Q: What does DFT (PBEsol) give for Au substituting for Mo in TaMoN [P4/nmm] (1 in 8)?
A: The substitution energy is 2.19 eV.

Task: estimate the DD-PBE0 result for a Bi dopant on a S site in KLiS [P63/mmc] (site fraction 1/8).
Answer: calculated widest gap near the Fermi level 1.851 eV, calculated gap between filled and empty levels 0.000 eV, net spin moment of the cell 1 μB and largest spin moment on one atom 0.383 μB

Task: estimate the hybrid DFT (HSE06) result for a (101)-oriented slab of BaMgAu (thickness t ≈ 12 Å (ordered-cell indices), Ge substitution at the outermost Au sites).
Answer: density of states within about 0.2 eV of the Fermi level 0.552 states/eV per atom

Task: estimate the hybrid DFT (HSE06) result for a (11-20)-oriented surface of NiCu3Al3 [R3m] (t_film = 5.4 Å).
Answer: calculated band gap 0.00 eV

Q: What does HSE03 give for a (100)-oriented surface of Ba2ScO4 [I4/mmm] (t_film = 10.3 Å)?
A: The density of states within about 0.2 eV of the Fermi level is 0.822 states/eV per atom.

Q: What does optB88-vdW give for a Sb dopant on an Al site in α-Ti3AlC2 (site fraction 1/8)?
A: The density of states within about 0.4 eV of the Fermi level is 0.319 states/eV per atom.

Task: estimate the hybrid DFT (HSE06) result for SrCaGe [P31m].
Answer: calculated widest gap near the Fermi level 0.212 eV and calculated gap between filled and empty levels 0.212 eV

Q: What does DFT (r2SCAN) give for NiCu3Al2 [P3m1]?
A: The lattice constant a is 2.662 Å and the lattice constant c is 24.38 Å.